1. α-quartz SiO2(0001) with 9.7 F per nm², after replacing 4.2 O per nm² by 2 F each, 1.44 nm² cell: HSE06//r2SCAN+rVV10 vacuum level offset between the modified and unmodified surfaces (modified minus unmodified), referenced to the bulk-like region of the slab 0.03 eV
2. initially bare hexagonal La2O3(0001), after adsorbing 7.5 HCl per nm², 1.20 nm² cell: HSE06//r2SCAN+rVV10 (remark: a rebuilt layer, which a real surface needn't reach) vacuum level offset between the modified and unmodified surfaces (modified minus unmodified), referenced to the bulk-like region of the slab 0.70 eV
3. hydroxylated MgO(111), with 13.1 bridging OH per nm², after adsorbing 4.4 HCl per nm², 0.92 nm² cell: HSE06//r2SCAN+rVV10 (remark: a rebuilt layer, which a real surface needn't reach) vacuum level offset between the modified and unmodified surfaces (modified minus unmodified), referenced to the bulk-like region of the slab 3.49 eV
4. Si(111) slab with Br surface coverage of 1.3 atoms per square nanometre, built from the bare (2×2) surface with adatoms and rest atoms, 1.53 nm^2 surface supercell: r2SCAN+rVV10 (remark: this method missed its lab check on level shifts) vacuum level offset between the modified and unmodified surfaces (modified minus unmodified), referenced to the bulk-like region of the slab 0.15 eV
5. initially bare 4H-SiC(11-20) after adsorption of 22.4 F per nm², 1.07 nm^2 surface supercell: RPBE//r2SCAN+rVV10 (remark: a rebuilt layer, which a real surface needn't reach; r2SCAN+rVV10 missed its lab check on level shifts) vacuum level offset between the modified and unmodified surfaces (modified minus unmodified), referenced to the bulk-like region of the slab 1.53 eV
6. AlN(10-10), with one OH on each top Al and one H on each top N, after adsorbing 6.5 HCl per nm², 0.93 nm² cell: rev-vdW-DF2//r2SCAN+rVV10 (remark: a rebuilt layer, which a real surface needn't reach; the starting surface has a lower form) vacuum level offset between the modified and unmodified surfaces (modified minus unmodified), referenced to the bulk-like region of the slab -0.79 eV
7. initially clean m-HfO2(-111) with an adsorbed HBr density of 1.5 × 10¹⁴ cm⁻², 1.31 nm^2 surface supercell: RPBE//r2SCAN+rVV10 vacuum level offset between the modified and unmodified surfaces (modified minus unmodified), referenced to the bulk-like region of the slab 0.28 eV